DFT results

* K2NiC25N(PF6)F4 (P1): r2SCAN+rVV10 total magnetic moment per atom 0.00 μ_B/atom
* BeCN2 (Pnma): derived from r2SCAN and from AFQMC on cohesion (with the RPA's size correction) AFQMC cohesive energy density 0.607 eV/Å³
* trigonal MgIBr (P3m1), (01-13)-oriented surface: r2SCAN+rVV10 surface energy per unit area 0.20 J/m²
* Si2Sb2Te (P3m1): r2SCAN+rVV10 cell volume per atom 27.9 Å³/atom
* monoclinic Ta3WCoNi3B4 (Pm): r2SCAN crystal density 13.07 g cm⁻³, formation energy ΔEcp relative to the most competing phases 0 meV atom⁻¹, cohesive energy Ec 6.87 eV atom⁻¹, electronic density of states at the Fermi level N(EF) 0.13 per eV per atom
* monoclinic Mo2SiO7 (C2): r2SCAN+rVV10 calculated VBM–CBM gap 0.00 eV
* WIr (Pnma): r2SCAN G 188 GPa, E-modulus 480 GPa
* tetragonal Fe2CoNi (P4/mmm): r2SCAN formation energy from the elements -0.09 eV atom⁻¹